Cl₂ adsorbate on non-crystalline SiO₂ with an areal density of 4.1 OH groups per nm², undissociated, 0.69 molecules/nm² | r2SCAN+rVV10 (remark: this method missed its lab check; one small patch, and a learned potential made the glass; the surface is metastable, as it has a lower form) | adsorption energy (negative if bound) -0.46 eV
InGaZnO₄ in a low-density amorphous state at 4.75 g/cm³, O atom (bonded to 1 Ga and 2 Zn at 1.85 to 1.95 Å), defect-free, melt-quenched sample 8 | r2SCAN with semicore states (remark: such values missed their lab check; a learned potential made the glass) | quadrupole coupling C_Q of ¹⁷O 4.68 MHz